Simulation summary

r²SCAN+rVV10 predicts that CH6N6O (P2_1/c, monoclinic) has a formation energy of -0.19 eV per atom.